Cd2ZnSe3 (Cc)
functional: r2SCAN
volume: 26.6 Å3/atom

SrLaAsS (R3m, rhombohedral), shear strain of +3.6% between the [11-20] and [0001] directions
functional: PBEsol
remark: doubtful
orientationally averaged electronic relative permittivity εr,∞: 9.707
mean long-wavelength refractive index: 3.116

CrPdNi4 (F-43m, cubic), with the lattice vectors of WPdNi4
functional: PBEsol
DOS near EF (about ±0.2 eV): 1.973 states/eV per atom
spin polarisation near the Fermi level: 53.08 %
largest single-site spin moment (m_max): 2.418 μB

CaAgCuSi2 (I-4m2, tetragonal)
functional: r2SCAN+SOC
volume: 17.6 Å3/atom

AgNi2In (P63/mmc, hexagonal)
functional: PBEsol
remark: without LO-TO splitting
highest optical phonon frequency at Γ: 229 cm-1

MgCd3Te4 (P-43m, cubic)
functional: r2SCAN
calculated band gap: 1.61 eV

Y2ScInN4 (P4/mmm, tetragonal)
functional: HSE06
calculated Eg (direct): 0.853 eV

NbIr (P4/mmm, tetragonal), -1.6% (110) biaxial strain
functional: HSE06
DOS near EF (about ±0.2 eV): 0.650 states/eV per atom
mean magnitude of the group velocity on the Fermi surface: 7.366 10⁵ m/s
E_strained − E_unstrained: 11.62 meV atom⁻¹
half-trace of the in-plane stress tensor (compression negative): -7.528 GPa

Au3Cu2 (C2/m)
functional: HSE06
E_form: -0.06 eV per atom

ZrPdNiSi2 (I-4m2, tetragonal)
functional: SevenNet-0 (machine-learned potential)
E_form: -0.78 eV per atom

Sc2InAl3N6 (P-3m1, trigonal)
functional: GAM
Debye temperature (elastic): 731.4 K

Ba2RhTaO6 (Fm-3m, cubic)
functional: WC
volume: 13.1 Å3/atom